{"formula": "gas-phase ligand-exchange reaction MoCl4 + SiH2Cl2 → MoHCl3 + SiHCl3", "xc": "CCSD(T)//ωB97X-D3(BJ) (ωB97X-V for some structures)", "remark": "not checked against measurements; its basis overbinds saddles with such heavy atoms, so the barrier is probably too low", "activation enthalpy at 298 K (from separated reactants, triplet path) [kJ/mol]": 85.7}
{"formula": "the reaction NH3* → NH2* + H* on Al/Rh-terminated RhAl(110)", "xc": "harmonic transition-state theory on r²SCAN+rVV10//rev-vdW-DF2", "remark": "the same calculation in rev-vdW-DF2 missed its lab check on barriers", "log10 of the forward rate constant in s⁻¹ (200 °C)": 1.2, "log10 of the forward rate constant in s⁻¹ (300 °C)": 3.2, "log10 of the forward rate constant in s⁻¹ (400 °C)": 4.6, "log10 of the backward rate constant in s⁻¹ (300 °C, per site at unit coverages)": 1.4, "log10 of the reaction probability per collision from the gas (300 °C)": -4.0}
{"formula": "interstitially dissolved F in the subsurface region of NiAl(110) terminated by Al and Ni", "case": "1.4 F atoms/nm², most stable site up to 2.15 Å deep", "xc": "rev-vdW-DF2", "remark": "this method missed its lab check on pure metals", "absorption energy (F taken from gaseous HF minus ½ H2, negative if exothermic) [eV]": 2.17}
{"formula": "Al3Sc", "sg": "Pm-3m, no. 221", "case": "iron dopant on an aluminum site", "xc": "RPBE", "remark": "not checked against measurements", "formation energy relative to that of Fe's most stable site (extreme Al-rich limit, where a native defect costs no energy) [eV]": 0.47, "formation energy relative to that of Fe's most stable site (extreme Sc-rich limit, where a native defect costs no energy) [eV]": 0.00, "formation energy relative to that of Fe's most stable site (chemical potentials midway between their two extremes) [eV]": 0.00}
{"formula": "gas-phase ion-pair formation e⁻ + Al(OEt)3 → Al(OEt)2⁻ + OEt⁺ (rearranged) + e⁻", "xc": "ωB97M-V//ωB97X-D3(BJ)", "remark": "not checked against measurements", "thermochemical threshold energy at 0 K [eV]": 9.58}
{"formula": "F adatom on Ir(111) already carrying 7.8 O atoms/nm²", "case": "1.03 nm² cell", "xc": "RPBE//rev-vdW-DF2", "remark": "the same calculation in rev-vdW-DF2 missed its lab check on clean surfaces", "adsorption energy (negative if bound) [eV]": -2.80, "change in adsorption energy from the clean surface (positive if weaker) [eV]": 0.39}
{"formula": "spinel Co3O4", "xc": "RPBE//rev-vdW-DF2", "remark": "not checked against measurements; open d shells are described poorly without a U", "harmonic enthalpy of formation at 298 K (from solid Co and O2 gas at 1 bar) [eV/atom]": -0.851}
{"formula": "gaseous TaCl(OMe)⁻", "case": "triplet, anion of: chloro(methoxo)tantalum", "xc": "ωB97X-D3(BJ)", "remark": "a ground state's spin is unsure", "Ta-Cl distance [Å]": 2.381, "Ta-O distance [Å]": 1.890, "Cl-Ta-O angle [degrees]": 179}
{"formula": "surface reaction Mo(NH)F5(ads) → MoNF5(ads) + H(ads) on the Mo/N-terminated (001) plane of β-Mo2N", "xc": "harmonic transition-state theory on optB88-vdW//rev-vdW-DF2", "remark": "the same calculation in rev-vdW-DF2 missed its lab check on barriers", "log10 of the forward rate constant in s⁻¹ (200 °C)": 5.9, "log10 of the forward rate constant in s⁻¹ (300 °C)": 7.1, "log10 of the forward rate constant in s⁻¹ (400 °C)": 7.9, "log10 of the backward rate constant in s⁻¹ (300 °C, per site at unit coverages)": 1.5}
{"formula": "reaction HOCO⁺(g) → CO2⁺(g) + H(g)", "case": "parent molecule: hydroxyformyl radical", "xc": "ωB97M-V//ωB97X-D3(BJ)", "remark": "not checked against measurements", "dissociation energy at 0 K [eV]": 5.69}
{"formula": "Si(100)-(2×1), with one Cl on each dimer atom", "case": "recoil ejection of Cl from the surface, kick 50° from the outward normal at a random open azimuth to the Cl atom, which has 1 Cl-Si bond to the surface and is outermost, 1.18 nm² cell at 0 K, one trajectory after a recoil of 5.899 eV", "xc": "r²SCAN molecular dynamics", "gain in potential energy (at 193.04 fs) [eV]": 4.35}
{"formula": "the gas-phase reaction CH3C(CH2)NH2 → CH2C(CH2)NH2 + H", "xc": "a collision-limit estimate on ωB97M-V//PBE0-D3(BJ) with Lindemann falloff", "remark": "not checked against measurements", "log10 of an upper bound on the rate constant in s⁻¹ (300 °C, in 100 Pa of N2)": -17.7}